Compound, Space group, Case, Method, Theoretical E_gap [eV], experimental value
Zr₄SiC₂Sb, "P6̄m2, #187", -, HSE06, 0.0, -
V₃Mo₃Ge₂Si, "P6̄2m, #189", -, r²SCAN, 0.0, -
BiAsO₄, "I4₁/a, #88", -, AK13, 3.8, -
Sr₆GeO₈, "Fm3̄m, #225", -, AM05, 1.8, -
GaVO₄, "P2/c, #13", in the InVO₄ lattice, TASK, 2.2, -
CsBH4, F-43m, -, DSH, 9.3, -
TiN, "P6̄2m, #189", in the TiO lattice, HSE06, 0.0, "unstrained TiN (rock-salt (B1), Fm-3m): band gap 0 eV (a metal, no gap)"
2H-CuAlO2, P63/mmc, +2% biaxial strain in the (11-20) plane, DD-RSH-CAM, 4.0, -
K₃Sc₃Se₂STe₃, "Cm, #8", +1.6% axial strain in the [100] direction, HSE06, 1.7, -
Ba₃MoO₆, "C2/m, #12", -, HSE06, 3.4, -
BaLa₂ZnSe₅, "I4/mcm, #140", -, B3LYP, 2.2, -
HfZrO, "P3m1, #156", under +2.4% shear between [0001] and [11̄00], r²SCAN+D3(BJ), 0.0, -